At the r²SCAN + spin-orbit coupling level, free holes in chalcopyrite BeSnP2 shows a Seebeck coefficient at 600 K and a carrier concentration of 1e+18 cm⁻³ of 590 μV/K, a Seebeck coefficient at 600 K and a carrier concentration of 1e+19 cm⁻³ of 394 μV/K, a Seebeck coefficient at 600 K and a carrier concentration of 1e+20 cm⁻³ of 213 μV/K and a Seebeck coefficient at 600 K and a carrier concentration of 1e+21 cm⁻³ of 78 μV/K.

At the r²SCAN + spin-orbit coupling level, free holes in scheelite-type ThGeO4 shows a Seebeck coefficient at 600 K and a carrier concentration of 1e+18 cm⁻³ of 840 μV/K, a Seebeck coefficient at 600 K and a carrier concentration of 1e+19 cm⁻³ of 642 μV/K, a Seebeck coefficient at 600 K and a carrier concentration of 1e+20 cm⁻³ of 443 μV/K and a Seebeck coefficient at 600 K and a carrier concentration of 1e+21 cm⁻³ of 247 μV/K.

At the r²SCAN + spin-orbit coupling level, electron transport in orthorhombic In3GeO6 (space group #36) (remark: The undoped crystal's own electrons and holes change the coefficient by 10 μV/K or more up to 10²¹ per cm³ at 300 K, up to 10²¹ at 600 K and up to 10²¹ at 900 K, and the second set's often at heavier doping and lower temperature too. Those values, of which some even have their sign reversed, hang on the overlap, and on giving electrons and holes the same relaxation time. r2SCAN can close a real gap. HSE06 gives these bands no gap) shows a Seebeck coefficient at 600 K and a carrier concentration of 1e+18 cm⁻³ of -1 μV/K, a Seebeck coefficient at 600 K and a carrier concentration of 1e+19 cm⁻³ of -1 μV/K, a Seebeck coefficient at 600 K and a carrier concentration of 1e+20 cm⁻³ of -1 μV/K and a Seebeck coefficient at 600 K and a carrier concentration of 1e+21 cm⁻³ of 1 μV/K.

According to HSE06 + spin-orbit coupling, electron transport in monoclinic Lu2Si2O7 (space group #14) has a Seebeck coefficient at 600 K and a carrier concentration of 1e+18 cm⁻³ of -483 μV/K, a Seebeck coefficient at 600 K and a carrier concentration of 1e+19 cm⁻³ of -288 μV/K and a Seebeck coefficient at 600 K and a carrier concentration of 1e+20 cm⁻³ of -117 μV/K.

At the HSE06 + spin-orbit coupling level, electron transport in β-Li2SO4 shows a Seebeck coefficient at 600 K and a carrier concentration of 1e+18 cm⁻³ of -524 μV/K, a Seebeck coefficient at 600 K and a carrier concentration of 1e+19 cm⁻³ of -328 μV/K and a Seebeck coefficient at 600 K and a carrier concentration of 1e+20 cm⁻³ of -148 μV/K.

According to HSE06 + spin-orbit coupling, electrons in Ba4B2ON4 (space group Cmce) has a Seebeck coefficient at 600 K and a carrier concentration of 1e+18 cm⁻³ of -703 μV/K, a Seebeck coefficient at 600 K and a carrier concentration of 1e+19 cm⁻³ of -504 μV/K, a Seebeck coefficient at 600 K and a carrier concentration of 1e+20 cm⁻³ of -306 μV/K and a Seebeck coefficient at 600 K and a carrier concentration of 1e+21 cm⁻³ of -114 μV/K.

At the r²SCAN + spin-orbit coupling level, electrons in CaAg2GeSe4 (space group I222) (remark: The undoped crystal's own electrons and holes change the coefficient by 10 μV/K or more up to 10¹⁸ per cm³ at 300 K, up to 10¹⁹ at 600 K and up to 10²⁰ at 900 K, and the second set's often at heavier doping and lower temperature too. Those values hang on the gap, and on giving electrons and holes the same relaxation time. r2SCAN usually makes a gap too narrow. HSE06 gives these bands a gap of 0.63 eV) shows a Seebeck coefficient at 600 K and a carrier concentration of 1e+18 cm⁻³ of -50 μV/K, a Seebeck coefficient at 600 K and a carrier concentration of 1e+19 cm⁻³ of -238 μV/K, a Seebeck coefficient at 600 K and a carrier concentration of 1e+20 cm⁻³ of -142 μV/K and a Seebeck coefficient at 600 K and a carrier concentration of 1e+21 cm⁻³ of -73 μV/K.

According to HSE06 + spin-orbit coupling, electron transport in triclinic Sb2O(SO4)(TeO3) (space group #2) has a Seebeck coefficient at 600 K and a carrier concentration of 1e+18 cm⁻³ of -712 μV/K, a Seebeck coefficient at 600 K and a carrier concentration of 1e+19 cm⁻³ of -514 μV/K, a Seebeck coefficient at 600 K and a carrier concentration of 1e+20 cm⁻³ of -316 μV/K and a Seebeck coefficient at 600 K and a carrier concentration of 1e+21 cm⁻³ of -121 μV/K.

According to HSE06 + spin-orbit coupling, holes in GaGeF5 (space group Immm) has a Seebeck coefficient at 600 K and a carrier concentration of 1e+18 cm⁻³ of 748 μV/K, a Seebeck coefficient at 600 K and a carrier concentration of 1e+19 cm⁻³ of 550 μV/K, a Seebeck coefficient at 600 K and a carrier concentration of 1e+20 cm⁻³ of 352 μV/K and a Seebeck coefficient at 600 K and a carrier concentration of 1e+21 cm⁻³ of 162 μV/K.

At the r²SCAN + spin-orbit coupling level, electron transport in tetragonal BiGaO2S (space group #99) shows a Seebeck coefficient at 600 K and a carrier concentration of 1e+18 cm⁻³ of -445 μV/K, a Seebeck coefficient at 600 K and a carrier concentration of 1e+19 cm⁻³ of -252 μV/K and a Seebeck coefficient at 600 K and a carrier concentration of 1e+20 cm⁻³ of -94 μV/K.

At the r²SCAN + spin-orbit coupling level, electrons in Bi3O3(AsO4) (space group R3m) shows a Seebeck coefficient at 600 K and a carrier concentration of 1e+18 cm⁻³ of -697 μV/K, a Seebeck coefficient at 600 K and a carrier concentration of 1e+19 cm⁻³ of -499 μV/K, a Seebeck coefficient at 600 K and a carrier concentration of 1e+20 cm⁻³ of -302 μV/K and a Seebeck coefficient at 600 K and a carrier concentration of 1e+21 cm⁻³ of -113 μV/K.

According to HSE06 + spin-orbit coupling, electron transport in tetragonal Ca4ZnO5 (space group #79) has a Seebeck coefficient at 600 K and a carrier concentration of 1e+18 cm⁻³ of -472 μV/K, a Seebeck coefficient at 600 K and a carrier concentration of 1e+19 cm⁻³ of -277 μV/K and a Seebeck coefficient at 600 K and a carrier concentration of 1e+20 cm⁻³ of -110 μV/K.

According to HSE06 + spin-orbit coupling, holes in SrLa3MgAlO8 (space group Amm2) has a Seebeck coefficient at 600 K and a carrier concentration of 1e+18 cm⁻³ of 769 μV/K, a Seebeck coefficient at 600 K and a carrier concentration of 1e+19 cm⁻³ of 571 μV/K, a Seebeck coefficient at 600 K and a carrier concentration of 1e+20 cm⁻³ of 373 μV/K and a Seebeck coefficient at 600 K and a carrier concentration of 1e+21 cm⁻³ of 181 μV/K.

According to r²SCAN + spin-orbit coupling, electron transport in monoclinic Mg3Hf2TiN6 (space group #12) (remark: The undoped crystal's own electrons and holes change the coefficient by 10 μV/K or more up to 10¹⁸ per cm³ at 900 K, and the second set's often at heavier doping and lower temperature too. Those values hang on the gap, and on giving electrons and holes the same relaxation time. r2SCAN usually makes a gap too narrow. HSE06 gives these bands a gap of 1.73 eV) has a Seebeck coefficient at 600 K and a carrier concentration of 1e+18 cm⁻³ of -612 μV/K, a Seebeck coefficient at 600 K and a carrier concentration of 1e+19 cm⁻³ of -415 μV/K, a Seebeck coefficient at 600 K and a carrier concentration of 1e+20 cm⁻³ of -229 μV/K and a Seebeck coefficient at 600 K and a carrier concentration of 1e+21 cm⁻³ of -78 μV/K.

At the r²SCAN + spin-orbit coupling level, free holes in rhombohedral ordered Cd0.8Zn0.2Te (space group #160) (remark: The undoped crystal's own electrons and holes change the coefficient by 10 μV/K or more up to 10¹⁸ per cm³ at 900 K, and the second set's often at heavier doping and lower temperature too. Those values hang on the gap, and on giving electrons and holes the same relaxation time. r2SCAN usually makes a gap too narrow. HSE06 gives these bands a gap of 1.28 eV) shows a Seebeck coefficient at 600 K and a carrier concentration of 1e+18 cm⁻³ of 542 μV/K, a Seebeck coefficient at 600 K and a carrier concentration of 1e+19 cm⁻³ of 347 μV/K, a Seebeck coefficient at 600 K and a carrier concentration of 1e+20 cm⁻³ of 174 μV/K and a Seebeck coefficient at 600 K and a carrier concentration of 1e+21 cm⁻³ of 60 μV/K.

At the r²SCAN + spin-orbit coupling level, free holes in monoclinic CdP4 (space group #14) (remark: The undoped crystal's own electrons and holes change the coefficient by 10 μV/K or more up to 10¹⁹ per cm³ at 900 K, and the second set's often at heavier doping and lower temperature too. Those values hang on the gap, and on giving electrons and holes the same relaxation time. r2SCAN usually makes a gap too narrow. HSE06 gives these bands a gap of 1.03 eV) shows a Seebeck coefficient at 600 K and a carrier concentration of 1e+18 cm⁻³ of 485 μV/K, a Seebeck coefficient at 600 K and a carrier concentration of 1e+19 cm⁻³ of 305 μV/K, a Seebeck coefficient at 600 K and a carrier concentration of 1e+20 cm⁻³ of 178 μV/K and a Seebeck coefficient at 600 K and a carrier concentration of 1e+21 cm⁻³ of 70 μV/K.